* the reaction SiH3CH3* → SiH2CH3* + H* on Si-terminated NbSi2(10-12) precovered with 16.3 F per nm², 1.53 nm² cell: rev-vdW-DF2 (remark: this method missed its lab check on clean surfaces' barriers; the layer has a lower arrangement that the search missed; the surface itself rearranges; the layer rearranges into a higher form than its reference, and a lower one may exist; may include a further rebuilding of the surface) energy of the activated complex relative to the reactant in the gas phase 1.24 eV
* reaction Rh(acac)(cod)* → Rh(acac)* + cod* on Rh(111) precovered with 23.5 B per nm², 1.57 nm² cell, acac: acetylacetonate, cod: 1,5-cyclooctadiene: optB88-vdW//rev-vdW-DF2 (remark: the same calculation in rev-vdW-DF2 missed its lab check on clean surfaces' barriers; the layer has a lower arrangement that the search missed; the barrier may be far too high, as the path may not begin at the reactant's lowest pose; the surface itself rearranges; the layer rearranges into a higher form than its reference, and a lower one may exist; the search may have missed a lower arrangement of the layer; the path may rise further; only an estimate, as no saddle converged) energy of the activated complex relative to the reactant in the gas phase -2.02 eV
* Mo(C$_{6}$H$_{6}$)$_{2}$* dissociation into Mo(C$_{6}$H$_{6}$)* and C$_{6}$H$_{6}$* on Mo(321) with 10.8 preadsorbed NH per nm², 1.67 nm² surface supercell: optB88-vdW//rev-vdW-DF2 (remark: the same calculation in rev-vdW-DF2 missed its lab check on clean surfaces' barriers; a lower path may have been missed) energy of the activated complex relative to the reactant in the gas phase 0.32 eV
* HCOOH* → COOH* + H* step on the (111) facet of Ir precovered with 1.9 hfac per nm², 1.61 nm² cell, hfac: hexafluoroacetylacetonate: r²SCAN+rVV10//rev-vdW-DF2 (remark: the same calculation in rev-vdW-DF2 missed its lab check on clean surfaces' barriers; any barrier to entering the layer is left out) energy of the activated complex relative to the reactant in the gas phase -0.35 eV
* the reaction Ti(N(CH3)2)3(Cp)* → Ti(N(CH3)2)3* + (Cp)* on Si-terminated C54-TiSi2(111) precovered with 4.4 I per nm², 1.82 nm² cell: RPBE//rev-vdW-DF2 (remark: the layer rearranges into a higher form than its reference, and a lower one may exist; only an estimate, as no saddle converged) energy of the activated complex relative to the reactant in the gas phase 3.54 eV
* H elimination from the cod ligand, Cu(hfac)(cod)* → Cu(cyclo[CCH$_{2}$CH$_{2}$CHCHCH$_{2}$CH$_{2}$CH])(hfac)* + H*, on Al-terminated θ-CuAl$_{2}$(001) at a CH$_{3}$CH(CH$_{2}$)CH$_{3}$ precoverage of 1.6 nm⁻², 1.83 nm² cell, cod: 1,5-cyclooctadiene, hfac: hexafluoroacetylacetonate: RPBE//rev-vdW-DF2 (remark: the layer has a lower arrangement that the search missed; the barrier may be too high, as the path starts above the reactants' lowest state; the barrier may be too low, as DFT didn't follow the whole path) energy of the activated complex relative to the reactant in the gas phase 0.59 eV
* SiCl$_{4}$* → SiCl$_{3}$* + Cl* on δ-Ni$_{2}$Si(100) (b < a < c), Ni-terminated, 7.6 O nm⁻² precoverage, 1.05 nm² surface supercell: r²SCAN+rVV10//rev-vdW-DF2 (remark: the same calculation in rev-vdW-DF2 missed its lab check on clean surfaces' barriers; the layer has a lower arrangement that the search missed; the surface itself rearranges; counts from the reactant's rearranged layer; may include a further rebuilding of the surface; any barrier to entering the layer is left out) energy of the activated complex relative to the reactant in the gas phase -0.22 eV
* (CH$_{3}$)$_{3}$CNH$_{2}$* → CH$_{3}$C(CH$_{2}$)(CH$_{3}$)NH$_{2}$* + H* step on the (0001) facet of Ru precovered with 1.3 hfac per nm², 1.59 nm² cell, hfac: hexafluoroacetylacetonate: RPBE//rev-vdW-DF2 (remark: any barrier to entering the layer is left out) energy of the activated complex relative to the reactant in the gas phase 0.22 eV